When Ba2HgO2Br2 [C2/m] (+2.4% [001] uniaxial strain) is calculated with DFT (PBEsol), the total (electronic + ionic) dielectric constant is 11.0.
When MgSc2Se4 [I-42m] is calculated with DFT-LDA, the total (electronic + ionic) dielectric constant is 8.8.